Formula, System, Theory, Mean length of the stretching bonds [Å]
OH-terminated α-cristobalite SiO2(101) with 4.9 single Si-OH groups per nm², "band of the symmetric C-H stretch of CH3 bonded to O (3 modes per cell) at the reacting site before the step O-Hf(OMe)3* + H2O → O-Hf(OH)(OMe)2* + MeOH (earlier: Hf(OMe)4 monomer binds at O-H and loses OMe as MeOH), lateral cell size 1.6 nm²", DFT (PBEsol), 1.106